Calculated properties

formula, space group, method, theoretical band gap [eV]
VInO₄, "Cmcm, no. 63", HSE, 4.8
PbNaF₃, "R3c, no. 161", r²SCAN, 4.9
Mg2TaN3, Cmc21, G0W0 with spin-orbit coupling, 4.6
LaBO3, Pnma, r²SCAN, 5.3